formula  symmetry  case  experimental value  theory  remark  result
ordered Al0.75In0.25P  P-43m  -  -  SevenNet-l3i5 (machine-learned potential)  -  mean atomic volume 22.1 Å³ per atom
ordered Ge0.125Si0.875  Pmm2  at a pressure of 1 GPa  -  Tersoff (force field)  without LO-TO splitting  maximum zone-center phonon frequency (no LO-TO splitting) 539 cm-1
SiO2 (silicon dioxide)  C2/c  +0.8% equibiaxial strain in (010)  unstrained SiO2 (phase not stated): band gap 9.0 eV (indirect)  DFT (PBE)  -  theoretical band-gap energy 5.49 eV
YHf2Ta  Pmm2  -2.4% equibiaxial strain in (001)  -  DFT (PBE)  -  a-axis lattice constant 3.090 Å; cell parameter along the b axis 4.934 Å; length of lattice vector c 5.908 Å; calculated density 11.56 g cm⁻³; avg. NN distance rNN 3.020 Å; d_min(Y–first shell) 3.090 Å
KInBr2  P-3m1  -  -  DFT (PBE)  -  incompressibility 15 GPa
TiMoTe4  P-6m2  -  -  DFT-LDA  -  mean atomic volume 24.4 Å³ per atom
Zn4SiS6  Cc  -  -  mBJ  -  electron effective mass m* 0.35 mₑ
LaPdSn  F-43m  -  -  DFT (r2SCAN)  -  calculated density 7.482 g cm⁻³; avg. NN distance rNN 2.971 Å; a-axis lattice constant 6.862 Å; avg. NN distance at the La site (4 neighbors) 2.971 Å